First-principles data

Compound  Symmetry  Functional  Remark  ΔEf [eV/atom]
scheelite HfGeO4  -  DFT-PBE  doubtful  -2.54
GaAlO3  R-3  DFT-PBE  -  -2.41